Computed values

Q: What does GGA-PBEsol give for As substituting for Sb (11-fold site) in Li2Sb in P-62c (1 in 12)?
A: The energy of substitution is -0.17 eV.

Q: What does rVV10 give for a Ti substitutional on Ga in GaS in #166 (1 in 14)?
A: The energy of substitution is 0.21 eV.

Q: What does r2SCAN+SOC give for an In substitutional on Nb in a sheet of NbOBr2 (1 in 8) (remark: doubtful: it includes the strain energy of another functional's geometry)?
A: The energy of substitution is 2.68 eV.

Q: What does N12 give for a Sc substitutional on Gd (site 1 of 3) in monoclinic Gd2O3 (1 in 12) (remark: doubtful: it includes the strain energy of another functional's geometry)?
A: The energy of substitution is 0.35 eV.

Task: estimate the BEEF-vdW result for a Cu substitutional on Zn in SrIrZnO5 in #15 (1 in 4) (remark: doubtful: it includes the strain energy of another functional's geometry).
Answer: energy of substitution 1.71 eV

Task: estimate the HSE06+D3(BJ) result for a Br substitutional on S (site 4 of 4) in Ta2NbWS8 in #25 (1 in 32) (remark: doubtful: it includes the strain energy of another functional's geometry).
Answer: energy of substitution -0.12 eV

Task: estimate the HSE06 hybrid DFT result for a Ga substitutional on Si (site 1 of 2) in ordered MoCoGe0.25Si0.75 in #5 (1 in 9).
Answer: energy of substitution 1.02 eV

Task: estimate the DFT-LDA result for Fe substituting for Ge in Ba2GeSe4 in P21/m (1 in 4) (remark: doubtful: it includes the strain energy of another functional's geometry).
Answer: energy of substitution 1.02 eV

Q: What does r2SCAN+D4 give for an Al substitutional on Cd (site 4 of 4) in ordered Cd0.8Zn0.2S0.8Te0.2 in #160 (1 in 16)?
A: The energy of substitution is 0.13 eV.

Q: What does GGA-PBEsol give for a Ta substitutional on Ti in Cu3Au-type TiIr3 (1 in 8)?
A: The energy of substitution is 0.09 eV.

Task: estimate the HSE06 hybrid DFT result for a Li substitutional on Au in La3Au2Ag3 in #157 (1 in 6) (remark: doubtful: it includes the strain energy of another functional's geometry).
Answer: energy of substitution 1.78 eV

Task: estimate the HSE06 hybrid DFT result for a Sb substitutional on Ge in Zr4NiGe in #97 (1 in 4) (remark: doubtful: it includes the strain energy of another functional's geometry).
Answer: energy of substitution 0.22 eV

Q: What does SevenNet-0 (machine-learned potential) give for a H substitutional on O in IrO2 in #205 (1 in 16)?
A: The energy of substitution is 2.91 eV.

Task: estimate the PET-OMat-S (machine-learned potential) result for an In substitutional on Zn in Ca3Zn2As4 in #12 (1 in 8).
Answer: energy of substitution 0.55 eV

Q: What does GGA-PBEsol give for a Cd substitutional on Ag (site 1 of 3) in CsAg3F6 in #1 (1 in 9)?
A: The energy of substitution is -2.72 eV.

Task: estimate the r2SCAN+D3(BJ) result for a N substitutional on O (site 1 of 3) in LiBa5Nb4O15 in #166 (1 in 15).
Answer: energy of substitution 2.87 eV